DFT results

beta-N4Si3, Re_Si defect, net spin 1 μB at charge 0 and 0 μB at charge -1 by HSE06 hybrid DFT (remark: such values missed their lab check) -> lattice relaxation energy in charge state 0, starting from the relaxed structure of charge state -1 0.66 eV, Huang-Rhys parameter for charge state 0, from the relaxed geometry of charge state -1 14, energy of the effective phonon mode at charge 0, 1D configuration coordinate for the 0/-1 transition 37 meV, lattice relaxation energy in charge state -1, starting from the relaxed structure of charge state 0 0.67 eV, Huang-Rhys parameter for charge state -1, from the relaxed geometry of charge state 0 14, energy of the effective phonon mode at charge -1, 1D configuration coordinate for the 0/-1 transition 38 meV
diamond cubic Si (space group Fd-3m), As on Si's site next to a vacancy of Si, net spin 1 μB at charge 0 and 0 μB at charge -1 by r2SCAN meta-GGA (remark: the spin is unsure; a lower electronic state was found; such values missed their lab check) -> lattice relaxation energy in charge state 0, starting from the relaxed structure of charge state -1 0.24 eV, Huang-Rhys parameter for charge state 0, from the relaxed geometry of charge state -1 15, energy of the effective phonon mode at charge 0, 1D configuration coordinate for the 0/-1 transition 16 meV, lattice relaxation energy in charge state -1, starting from the relaxed structure of charge state 0 0.23 eV, Huang-Rhys parameter for charge state -1, from the relaxed geometry of charge state 0 16, energy of the effective phonon mode at charge -1, 1D configuration coordinate for the 0/-1 transition 15 meV
sinoite (N2OSi2), V_O defect, net spin 0 μB at charge 0 and 1 μB at charge -1 by DD-r2SCAN (remark: such values missed their lab check) -> lattice relaxation energy in charge state 0, starting from the relaxed structure of charge state -1 1.18 eV, Huang-Rhys parameter for charge state 0, from the relaxed geometry of charge state -1 19, energy of the effective phonon mode at charge 0, 1D configuration coordinate for the 0/-1 transition 56 meV, lattice relaxation energy in charge state -1, starting from the relaxed structure of charge state 0 1.03 eV, Huang-Rhys parameter for charge state -1, from the relaxed geometry of charge state 0 16, energy of the effective phonon mode at charge -1, 1D configuration coordinate for the 0/-1 transition 55 meV
4H-CSi, (V_C–V_Si) defect complex, on the hexagonal site of Si and the quasi-cubic site of C, net spin 2 μB at charge 0 and 1 μB at charge -1, in a metastable form at charge -1 by DD-r2SCAN (remark: the spin is unsure; such values missed their lab check) -> lattice relaxation energy in charge state 0, starting from the relaxed structure of charge state -1 0.34 eV, Huang-Rhys parameter for charge state 0, from the relaxed geometry of charge state -1 5.9, energy of the effective phonon mode at charge 0, 1D configuration coordinate for the 0/-1 transition 49 meV, lattice relaxation energy in charge state -1, starting from the relaxed structure of charge state 0 0.37 eV, Huang-Rhys parameter for charge state -1, from the relaxed geometry of charge state 0 5.7, energy of the effective phonon mode at charge -1, 1D configuration coordinate for the 0/-1 transition 57 meV
alpha-quartz O2Si (space group P3221, trigonal), Ir_i defect, net spin 0 μB at charge -1 and 1 μB at charge -2, in a metastable form at charge -1 by HISS (remark: such values missed their lab check) -> lattice relaxation energy in charge state -1, starting from the relaxed structure of charge state -2 1.44 eV, Huang-Rhys parameter for charge state -1, from the relaxed geometry of charge state -2 59, energy of the effective phonon mode at charge -1, 1D configuration coordinate for the -1/-2 transition 20 meV, lattice relaxation energy in charge state -2, starting from the relaxed structure of charge state -1 1.73 eV, Huang-Rhys parameter for charge state -2, from the relaxed geometry of charge state -1 72, energy of the effective phonon mode at charge -2, 1D configuration coordinate for the -1/-2 transition 20 meV
α-Al2O3 (space group R-3c), interstitial Co, net spin 2 μB at charge +3 and 3 μB at charge +2, in a metastable form at charge +3 by DD-r2SCAN (remark: a lower electronic state was found; such values missed their lab check) -> lattice relaxation energy in charge state +3, starting from the relaxed structure of charge state +2 1.44 eV, Huang-Rhys parameter for charge state +3, from the relaxed geometry of charge state +2 18, energy of the effective phonon mode at charge +3, 1D configuration coordinate for the +3/+2 transition 74 meV, lattice relaxation energy in charge state +2, starting from the relaxed structure of charge state +3 1.60 eV, Huang-Rhys parameter for charge state +2, from the relaxed geometry of charge state +3 20, energy of the effective phonon mode at charge +2, 1D configuration coordinate for the +3/+2 transition 75 meV
InGaZnO4 (space group P2/m), Hf on In's site next to a vacancy of O, with its cations ordered, on the In site with 6 O neighbours at a mean 2.19 Å and the O site with 1 Ga + 3 In neighbours at a mean 2.15 Å, net spin 0 μB at charge +3 and 1 μB at charge +2 by HSE06 hybrid DFT (remark: one charge is never the lowest (negative U); the pair isn't bound at some charges; from an extrapolated curve; such values missed their lab check) -> lattice relaxation energy in charge state +2, starting from the relaxed structure of charge state +3 0.78 eV, Huang-Rhys parameter for charge state +2, from the relaxed geometry of charge state +3 33
HfO4Zr (space group Pc, monoclinic), W_Hf defect, net spin 2 μB at charge 0 and 3 μB at charge -1 by r2SCAN meta-GGA (remark: from an extrapolated curve; such values missed their lab check) -> lattice relaxation energy in charge state -1, starting from the relaxed structure of charge state 0 1.08 eV, Huang-Rhys parameter for charge state -1, from the relaxed geometry of charge state 0 45